Crystal	Space group	System	Method	Remark	Result
Si0.75Ge0.25(110)/SiO2 heterostructure with the Si0.75Ge0.25 epitaxially strained to Si	-	Si atom (bonded to 3 O at 1.62 to 1.64 Å and 1 Si at 2.41 Å; 1.3 Å from the defect's centre; 2.6 Å into the amorphous SiO2 from the interface) at an O vacancy (charge 0; 3.4 Å into the amorphous SiO2 from the interface) in a stack	r2SCAN ΔSCF on HSE06 geometries	atoms' shifts narrowly missed their lab check; one small model of the interface; the frozen core made Si's shifts 12% too large in test molecules	defect-induced shift in the Si 2p binding energy of the same atom -0.59 eV
SiO2/4H-SiC(11-20)	-	Si atom (bonded to 3 C at 1.87 to 1.93 Å and 1 Si at 2.44 Å; 2.1 Å from the defect's centre; 0.7 Å into the 4H-SiC from the interface) at an O vacancy with added H (charge +1; 0.7 Å into the amorphous SiO2 from the interface) in a stack	PBEsol ΔSCF on HSE06 geometries	atoms' shifts narrowly missed their lab check; one small model of the interface; the passivant doesn't stay bonded at the defect; the frozen core made Si's shifts 12% too large in test molecules	defect-induced shift in the Si 2p binding energy of the same atom 0.11 eV; ΔEB^initial(Si 2p) vs. the same atom without the defect 0.50 eV; final-state (screening) contribution to the Si 2p binding energy shift relative to the same atom in the defect-free structure -0.39 eV
HfO2/SiO2 on Si0.75Ge0.25(001) strained to Si	-	Si atom (bonded to 1 O at 1.64 Å, 1 S at 2.03 Å and 2 Ge at 2.43 to 2.44 Å; bonded to the added S; at the Si0.75Ge0.25/SiO2 interface at the channel's lower face) at a Si dangling bond (backed by two Ge and one O) with added S (charge -1; 0.9 Å into the amorphous SiO2 from the Si0.75Ge0.25/SiO2 interface at the channel's lower face) in a stack	HSE06 ΔSCF	atoms' shifts narrowly missed their lab check; one small model of the interface; the alloy is an ordered stand-in; the frozen core made Si's shifts 12% too large in test molecules	Si 2p binding energy minus its average over interior sites of the Si0.75Ge0.25 without the defect 0.71 eV
monoclinic HfO2	P21/c	Li(i)-Si(Hf) pair, charge -1, atom: Si with 3 O at 1.71 to 1.77 Å and 1 Li at 2.21 Å, part of the defect	r2SCAN ΔSCF	such values missed their lab check; the frozen core may make Si's shifts 10 to 20% too large	Si 2p core-level shift with respect to Si_Hf in the 0 charge state -3.25 eV; initial-state Si 2p binding-energy shift with respect to the Si_Hf defect with charge 0 -3.08 eV; final-state screening term in ΔEB(Si 2p) relative to Si_Hf(q = 0) -0.17 eV
Hf0.5Zr0.5O2/SiO2 on Si(001)	-	Si atom (bonded to 3 O at 1.66 to 1.69 Å and 1 Zr at 3.09 Å; 1.4 Å from the defect's centre; 0.2 Å into the amorphous SiO2 from the SiO2/Hf0.5Zr0.5O2 interface nearest the channel's lower face) at an O vacancy (charge 0; 0.9 Å into the amorphous Hf0.5Zr0.5O2 from the SiO2/Hf0.5Zr0.5O2 interface nearest the channel's lower face) in a stack	HSE06 ΔSCF	atoms' shifts narrowly missed their lab check; one small model of the interface; the frozen core made Si's shifts 12% too large in test molecules	defect-induced shift in the Si 2p binding energy of the same atom -1.55 eV
cubic BAs	F-43m	Si on B's site next to a vacancy of B, charge -2, atom: Si with 4 As at 2.26 to 2.30 Å, part of the defect	HSE06 ΔSCF on r2SCAN geometries	such values missed their lab check; one k-point can split like atoms by about 0.3 eV; the frozen core may make Si's shifts 10 to 20% too large	Si 2p core-level shift with respect to Si_B in the +1 charge state -1.40 eV
diamond cubic Si	-	S(Si)-Pt(Si) pair, charge -2, atom: Si with 1 S at 2.10 Å, 2 Si at 2.34 to 2.35 Å and 1 Pt at 2.41 Å, 2.1 Å from the defect	PBEsol ΔSCF on r2SCAN geometries	such values missed their lab check; one k-point can split like atoms by about 0.3 eV; the frozen core may make Si's shifts 10 to 20% too large	Si 2p BE shift vs. pristine crystal -0.37 eV
Si4O5N2/Si(001) interface	-	Si atom (bonded to 3 O at 1.59 to 1.73 Å and 1 N at 1.68 Å; 1.8 Å from the defect's centre; 1.4 Å into the amorphous Si4O5N2 from the interface) at an N vacancy (charge +1; 1.9 Å into the amorphous Si4O5N2 from the interface) in a stack	HSE06 ΔSCF	atoms' shifts narrowly missed their lab check; one small model of the interface; atoms move off their sites; the frozen core made Si's shifts 12% too large in test molecules	defect-induced shift in the Si 2p binding energy of the same atom 1.50 eV
HfZrO4	Pc	Si(Hf)-Mg(Hf) pair, polar orthorhombic phase, Hf and Zr in alternate (001) planes, charge -2, atom: Si with 4 O at 1.60 to 1.69 Å and 1 Zr at 2.92 Å, part of the defect	HSE06 ΔSCF on r2SCAN geometries	such values missed their lab check; the frozen core may make Si's shifts 10 to 20% too large	Si 2p core-level shift with respect to Si_Hf in the 0 charge state -0.58 eV
orthorhombic-phase (100) Hf0.5Zr0.5O2 on top of a-SiO2	-	Si atom (bonded to 3 O at 1.61 to 1.66 Å and 1 Si at 2.27 Å; 2.6 Å from the defect's centre; 1.6 Å into the amorphous SiO2 from the interface) at an O vacancy (charge 0; 0.6 Å into the amorphous SiO2 from the interface) in a stack	r2SCAN ΔSCF on HSE06 geometries	atoms' shifts narrowly missed their lab check; one small model of the interface; the alloy is an ordered stand-in; includes a wider rearrangement of the stack; the frozen core made Si's shifts 12% too large in test molecules	defect-induced shift in the Si 2p binding energy of the same atom -1.08 eV
hexagonal La2O3	P-3m1	Si(La)-N(O) pair, charge 0, on the O site with 4 La at 2.37 to 2.45 Å, atom: Si with 3 O at 1.68 to 1.71 Å, 1 N at 1.71 Å and 1 La at 3.19 Å, part of the defect	r2SCAN ΔSCF	such values missed their lab check; the frozen core may make Si's shifts 10 to 20% too large	Si 2p core-level shift with respect to Si_La in the +1 charge state -0.75 eV; initial-state Si 2p binding-energy shift with respect to the Si_La defect with charge +1 -0.48 eV; final-state screening term in ΔEB(Si 2p) relative to Si_La(q = +1) -0.27 eV
amorphous SiO2 with an amorphous HfO2 overlayer	-	Si atom (bonded to 4 O at 1.59 to 1.71 Å; 3.8 Å from the defect's centre; 0.9 Å into the amorphous SiO2 from the interface) at interstitial O (charge 0; 0.7 Å into the amorphous SiO2 from the interface) in a stack	r2SCAN ΔSCF on HSE06 geometries	atoms' shifts narrowly missed their lab check; one small model of the interface; includes a wider rearrangement of the stack; atoms move off their sites; the frozen core made Si's shifts 12% too large in test molecules	defect-induced shift in the Si 2p binding energy of the same atom -0.09 eV